When ordered Ga0.5Al0.5As0.5Sb0.5 in R3m, rhombohedral is calculated with GGA-PBEsol, the a-axis length is 4.191 angstrom and the c lattice constant is 20.51 angstrom.

When a N_O center in rutile-type SiO2 (12.5% N) is calculated with GGA-PBE, the a-axis length is 4.267 angstrom, the c lattice constant is 2.727 angstrom, the ⟨d⟩ from the doped site to its 3 NNs is 1.830 angstrom and the volumetric strain based on volume per atom is 1.593 %.

When a Zn_Pt center (5-fold site) in MoPt2Si3 (molybdenum platinum silicide) in Pmc21, orthorhombic (1 in 8) is calculated with GGA-PBE, the a-axis length is 3.501 angstrom, the b-axis lattice constant is 9.241 angstrom, the c lattice constant is 5.546 angstrom, the ⟨d⟩ from the doped site to its 5 NNs is 2.558 angstrom and the volumetric strain based on volume per atom is -0.033 %.

We ran GGA-PBEsol on a F_O center in tetragonal ZrO2 (1 in 16) and found that its a-axis length is 3.607 angstrom, its c lattice constant is 5.141 angstrom, its ⟨d⟩ from the doped site to its 2 NNs is 2.167 angstrom and its volumetric strain based on volume per atom is 0.436 %.

We ran GGA-PBE on a (100) film of TiMoSi2 (about 8 Å thick (on the ordered crystal's own axes)) and found that its a-axis length is 4.854 angstrom, its b-axis lattice constant is 6.064 angstrom, its average nearest-neighbor distance is 2.449 angstrom and its vertical distance between the top and bottom atoms is 6.016 angstrom.

When a Ge_Ga center in ordered Ga0.5In0.5As0.5Sb0.5 in Pmm2, orthorhombic (12.5% Ge) is calculated with GGA-PBE, the a-axis length is 4.366 angstrom, the b-axis lattice constant is 4.413 angstrom, the c lattice constant is 6.248 angstrom, the ⟨d⟩ from the doped site to its 4 NNs is 2.642 angstrom and the volumetric strain based on volume per atom is 0.772 %.

We ran r²SCAN on wurtzite Si0.5Ge0.5 in P63mc, hexagonal and found that its a-axis length is 3.903 angstrom and its c lattice constant is 6.452 angstrom.

We ran GGA-PBEsol on Mo1 Re1 S2 Te2 in Imm2, orthorhombic and found that its a-axis length is 6.938 angstrom, its b-axis lattice constant is 7.219 angstrom, its c lattice constant is 10.17 angstrom, its ρ is 7.846 g/cm3, its average nearest-neighbor distance is 2.480 angstrom and its minimum interatomic distance is 2.334 angstrom.

When a Ga_Ge center (site 7 of 8) in Ge2 Si1 in Pm, monoclinic (1 in 16) is calculated with r²SCAN, the a-axis length is 5.584 angstrom, the b-axis lattice constant is 3.947 angstrom, the c lattice constant is 11.87 angstrom, the ⟨d⟩ from the doped site to its 4 NNs is 2.408 angstrom and the volumetric strain based on volume per atom is 0.247 %.

We ran GGA-PBE on a Hg_Al center in ordered Ga0.5Al0.5N in C222, orthorhombic (under -0.5% of biaxial strain in the (110) plane ({100} on the underlying cubic axes), 1 in 8) and found that its a-axis length is 4.458 angstrom, its b-axis lattice constant is 4.609 angstrom, its c lattice constant is 4.440 angstrom, its ⟨d⟩ from the doped site to its 4 NNs is 2.226 angstrom and its volumetric strain based on volume per atom is 2.363 %.

We ran GGA-PBEsol on a Se_S center in ordered Mg0.75Zn0.25S0.5Te0.5 in Cmm2, orthorhombic (1 in 8) and found that its a-axis length is 8.428 angstrom, its b-axis lattice constant is 8.540 angstrom, its c lattice constant is 5.921 angstrom, its ⟨d⟩ from the doped site to its 4 NNs is 2.574 angstrom and its volumetric strain based on volume per atom is 0.939 %.

When Si substituting for Al (4-fold site) in Al2NP in R3m (12.5% Si) is calculated with GGA-PBE, the a-axis length is 3.460 angstrom, the c lattice constant is 17.41 angstrom, the mean dopant–nearest-neighbour distance is 1.832 angstrom and the volumetric strain based on volume per atom is -1.584 %.